DFT results

Al3Si (Pm-3m, cubic), (211) surface; PBEsol; work function: 4.2 eV
Mg6Pd3Sn (C2/c, monoclinic), (10-2) surface; r2SCAN; work function: 3.9 eV
Mg5HgSi (P4/mmm, tetragonal), (112) surface; r2SCAN; work function: 3.8 eV
LiTiB4 (P6/mmm, hexagonal), (0001) surface; r2SCAN; work function: 2.4 eV
Sc2GaAl5 (P4/mmm), (113) surface; r2SCAN+rVV10; work function: 4.1 eV
ordered Hf0.5Ti0.5Nb (F-43m, cubic), (110) surface; PBEsol; work function: 4.4 eV
MnFeS2 (P-3m1), (11-21) surface; r2SCAN; work function: 4.9 eV
K2IrTaO6 (Fm-3m), (211) surface; r2SCAN; work function: 5.0 eV
Bi2Sb (P-3m1, trigonal), (11-22) surface; r2SCAN+rVV10; work function: 4.2 eV
KTaSe3 (P6_3/mmc, hexagonal), (21-30) surface; r2SCAN+rVV10; work function: 5.2 eV
orthorhombic W2C, (111) surface; r2SCAN; work function: 4.2 eV; vs experiment: W2C (phase not stated): work function = 3.85 eV (polycrystal, carburised W wire, phase presumed W2C, Richardson constant A = 0.35 A/cm2/K2, thermionic emission)
Ti4TaN4 (I4/m, tetragonal), (310) surface; r2SCAN; work function: 3.0 eV
Fe2Co (I4/mmm, tetragonal), (101) surface; r2SCAN; work function: 4.0 eV
ScTaN2 (P63/mmc), (10-10) surface; r2SCAN; work function: 3.4 eV
ScAsS (P4/nmm, tetragonal), (102) surface; r2SCAN; work function: 4.9 eV
ZrTi3N3 (C2/m, monoclinic), (101) surface; r2SCAN; work function: 3.3 eV